Simulation summary

a free-standing (011) film of 8 cation layers cut from monoclinic (P21/c) ZrO2, with 4 H2O taken up on each face per 38 Å² cell | PBEsol on r2SCAN+rVV10 geometries (remark: not checked against measurements) | E − E_ref (ref.: bulk monoclinic P21/c with isolated H₂O at 0 K): -172.0 meV per cation
free-standing (001) slab of nonpolar orthorhombic (Pbcn) Hf₀.₅Zr₀.₅O₂ with 6 cation layers, indices defined for lattice constants 5.0, 5.7, 5.2 Å, hafnium and zirconium occupying alternate planes, double-sided adsorption with 1 H₂O per side in a 28 Å² cell | PBEsol on r2SCAN+rVV10 geometries (remark: not checked against measurements) | E − E_ref (ref.: bulk monoclinic P21/c with isolated H₂O at 0 K): 328.3 meV per cation | parent-crystal ΔE vs. bulk monoclinic (P21/c): 146.6 meV per cation
vacuum-separated HfO₂ (110) slab containing 8 cation planes and constructed from the non-centrosymmetric orthorhombic structure (space group Pca2_1), top and bottom surfaces each with 4 adsorbed H₂O per 36 Å² cell, polar direction c | r2SCAN on r2SCAN+rVV10 geometries (remark: not checked against measurements) | E − E_ref (ref.: bulk monoclinic P21/c with isolated H₂O at 0 K): -130.2 meV per cation | parent-crystal ΔE vs. bulk monoclinic (P21/c): 61.7 meV per cation